DFT results

We ran HSE06 hybrid DFT on orthorhombic Zn5Te4S (Imm2) and found that its calculated band gap is 1.96 eV.